Within r2SCAN, SrAg₃Al [Cmcm] (remark: elastically unstable) is found to have a ρ of 6.72 g/cc.
Within r2SCAN, Sr₂RhAg₃Sn₄ [P4̄m2] is found to have a ρ of 7.23 g/cc.
NiMnTe₆ [R3̄] was studied in r2SCAN, where its ρ equals 7.12 g/cc.
Within r2SCAN+rVV10, KN₂SO₂F₅ [P2₁/m] is found to have a ρ of 2.70 g/cc.
PdPtCuAl [F4̄3m] was studied in r2SCAN (remark: elastically unstable), where its ρ equals 11.9 g/cc.
Within r2SCAN, Mg₄Pd₂Zn₃ [P3̄m1] is found to have a ρ of 5.77 g/cc.
Within r2SCAN, MnRuAl₁₂ [Amm2] is found to have a ρ of 3.72 g/cc and a bulk modulus of 107 GPa.
Within r2SCAN+rVV10, BaAg₂SeS [I4cm] is found to have a ρ of 5.73 g/cc.
Ba₄RhIn [C2/c] was studied in r2SCAN (remark: elastically unstable), where its ρ equals 5.30 g/cc.
Within r2SCAN+U+rVV10, dittmarite-type NH₄MnPO₄·H₂O is found to have a ρ of 2.55 g/cc. In experiments on it, the density is 2.49 g/cm³ (orthorhombic).
Within r2SCAN, Ba₃TaO₆ [C2/m] is found to have a ρ of 6.54 g/cc.
Within r2SCAN, Ti2Cr3Fe [R-3m] is found to have a ρ of 6.37 g/cc.